Calculated properties

formula & system & theory & remark & result \\
\hline
In-Zn-O in the amorphous phase (In:Zn at. ratio 1:1) & In atom (bonded to 5 O; 3.06 Å from the defect) at an O vacancy holding one H (charge -1; as H on metal; the missing O was bonded to 2 In and 1 Zn; nearest metals In at 1.9 Å, Zn at 2.1 Å, In at 2.2 Å, In at 3.2 Å and Zn at 3.6 Å) & r2SCAN meta-GGA & not checked against measurements; a learned potential made the glass; the structure isn't a minimum in HSE06; it may ionize in a larger cell; metals trap two of the electrons, and in HSE06 such forms are almost never as stable as charge +1; without the cell's charged background, about 0.2 eV higher per unit of positive charge; with the core hole its sign may differ & initial-state In 1s binding energy relative to the average for indium in the defect-free film -0.05 eV; initial-state indium 1s core-electron binding energy minus that of the same atom without the defect 0.13 eV \\
SiH$_{3}$N(CH$_{2}$)(CH$_{3}$) + H$_{2}$ abstraction channel of the gas-phase H + SiH$_{3}$N(CH$_{3}$)$_{2}$ reaction & - & ωB97M-V//ωB97X-D3(BJ) & - & enthalpy of reaction at 298 K -49.9 kJ mol⁻¹; reaction free energy ΔG at 100 °C and 1 bar -60.3 kJ mol⁻¹; reaction free energy ΔG at 200 °C and 1 bar -63.4 kJ mol⁻¹; reaction free energy ΔG at 300 °C and 1 bar -66.7 kJ mol⁻¹; reaction free energy ΔG at 400 °C and 1 bar -70.0 kJ mol⁻¹ \\